formula, symmetry, case, method, theoretical band gap [eV]
Mo1 Se4 Te4 W3, #156, "ε_biax = -3% in the (0001) plane, all other strains zero", HSE06@PBE, 0.9
lithium hydride, #225, uniaxial strain ∥ [111]: -1%, HSE06@PBE, 4.0